DFT results

- rhombohedral HgSnS2 (R-3m): vdW-DF-C09 E_form -0.55 eV per atom
- VAgGa (P4/nmm): AM05 (remark: doubtful: it includes the strain energy of another functional's geometry) E_form -0.14 eV per atom
- CaGeTe2 (R-3m): rSCAN (remark: doubtful: it includes the strain energy of another functional's geometry) E_form -0.87 eV per atom
- orthorhombic hafnium germanate (HfGeO4) (Cmmm): GGA-PBEsol E_form -2.62 eV per atom